Calculated properties

Compound, Symmetry, System, Theory, Result
ScZrP2, "R-3m, #166", +1.2% strain applied along the [0001] axis, PET-MAD-S 1.6 (machine-learned potential), strain energy Es 0.874 meV per atom; uniaxial stress σ (positive in tension) 1.299 GPa
CdHgS2, Pna21, "+1.5% biaxial strain in the (001) plane, other dimensions held", GGA-PBEsol, strain energy Es 4.653 meV per atom; mean in-plane normal stress in the tension-positive convention 1.928 GPa
Pb2CdSSe2, "I4mm, #107", (001) in-plane biaxial strain of -0.8%, PET-MAD-S 1.6 (machine-learned potential), strain energy Es 1.242 meV per atom; mean in-plane normal stress in the tension-positive convention -0.957 GPa
Ti2CdI4, "C2/m, #12", (001) in-plane biaxial strain of +1.6%, GGA-PBEsol, strain energy Es 1.337 meV per atom; mean in-plane normal stress in the tension-positive convention 0.622 GPa